First-principles data

With HISS, we obtain for substitutional Si on the Hf site near the interface of orthorhombic Hf0.5Zr0.5O2(100) on amorphous SiO2 (6.3 Å into orthorhombic Hf0.5Zr0.5O2 from interface 1, site bonded to 7 O) (remark: one site in one model; a metastable level in HSE06; the same calculation in HSE06 missed its lab check) an E(+1/0) − E_v, orthorhombic Hf0.5Zr0.5O2 of 1.49 eV, an E(0/-1) − E_v, orthorhombic Hf0.5Zr0.5O2 of 5.82 eV and an E(-1/-2) − E_v, orthorhombic Hf0.5Zr0.5O2 of 5.78 eV.